{"formula": "IrNi₂Sc₄Zn", "sg": "R-3m", "xc": "BEEF-vdW", "DOS within ~0.2 eV of EF [states/eV per atom]": 0.648}
{"formula": "N₄Sc₂Ti₃", "sg": "P-3m1", "xc": "r²SCAN", "DOS within ~0.2 eV of EF [states/eV per atom]": 0.411}
{"formula": "GaIr₄Mn₃", "sg": "Pmmm", "case": "-2.4% equibiaxial strain in (001)", "xc": "PBEsol", "remark": "doubtful", "DOS within ~0.2 eV of EF [states/eV per atom]": 0.598, "spin polarization around the Fermi energy [%]": 4.45, "largest single-site spin moment (m_max) [μB]": 2.812, "strain energy Es [meV per atom]": 21.93, "average of the two in-plane principal stresses (tension taken as positive) [GPa]": -11.50}
{"formula": "Mn₂NbW", "sg": "Fm-3m", "xc": "mBEEF", "DOS within ~0.2 eV of EF [states/eV per atom]": 0.561, "mean magnitude of the group velocity on the Fermi surface [10⁵ m/s]": 4.209}
{"formula": "BMn", "sg": "Cmcm", "xc": "HISS", "DOS within ~0.2 eV of EF [states/eV per atom]": 0.229, "spin polarization around the Fermi energy [%]": -14.91, "largest single-site spin moment (m_max) [μB]": 2.878}
{"formula": "Co₃Rh", "sg": "P-6m2", "xc": "PBEsol", "DOS within ~0.2 eV of EF [states/eV per atom]": 1.120, "mean magnitude of the group velocity on the Fermi surface [10⁵ m/s]": 2.903, "spin polarization around the Fermi energy [%]": -22.52, "largest single-site spin moment (m_max) [μB]": 1.723}
{"formula": "Co₄Ru", "sg": "I4/m", "xc": "r²SCAN", "DOS within ~0.2 eV of EF [states/eV per atom]": 0.816, "spin polarization around the Fermi energy [%]": -30.72, "largest single-site spin moment (m_max) [μB]": 1.868}
{"formula": "GeSSb", "sg": "C2/m", "xc": "r2SCAN+rVV10", "DOS within ~0.2 eV of EF [states/eV per atom]": 0.166}